Formula, Symmetry, Method, Remark, Enthalpy of formation [eV atom⁻¹]
orthorhombic NiPdSi2, No. 26, DFT (PBEsol), doubtful: it includes the strain energy of another functional's geometry, -0.57
tetragonal Li2AuAsS4, No. 111, DFT (PBEsol), -, -0.50
monoclinic InCu2YO4, No. 12, DFT-LDA, -, -1.92
cubic Ga2RuLi, No. 225, SevenNet-l3i5 (machine-learned potential), -, -0.36